DFT results

rhombohedral NiCu<sub>3</sub> (R-3m), -1% biaxial strain in the (0001) plane
functional: DFT-LDA
volume: 10.4 Å³ per atom

orthorhombic Fe<sub>3</sub>NiB<sub>2</sub> (Cmcm)
functional: r2SCAN meta-GGA
volume: 9.0 Å³ per atom

monoclinic MoCrGe<sub>2</sub>S<sub>2</sub> (P2/m), +1.5% biaxial strain in the (001) plane
functional: PET-OMat-S (machine-learned potential)
volume: 18.0 Å³ per atom

rhombohedral ordered In<sub>0.5</sub>Ga<sub>0.5</sub>Se (R3m), +3% biaxial strain in the (0001) plane
functional: PET-OMat-S+D3(BJ) (machine-learned potential)
volume: 27.8 Å³ per atom